First-principles data

Compound	Space group	Method	Result
SnRb<sub>2</sub>O<sub>2</sub>S	Cmcm	r2SCAN shifted to the HSE06 gap	direct absorption edge (α = 1 μm⁻¹) 3.73 eV; calculated onset–gap separation (E<sub>onset</sub> − E<sub>gap</sub>) 0.29 eV; direct absorption edge (α = 10 μm⁻¹) 4.67 eV; direct absorption coefficient at 589 nm 0.00 per μm; photovoltaic efficiency limit of a 0.5 μm film from direct optical transitions 0.8 %
TiLiF<sub>5</sub>	C2/c	DFT (r2SCAN)	CBM effective mass 6.00 m_0